Calculated properties

Calculations on RuAl7 (space group P4/mmm) with LDA yield a D(E) averaged from about 0.2 eV below to about 0.2 eV above E_F of 0.396 states/eV per atom.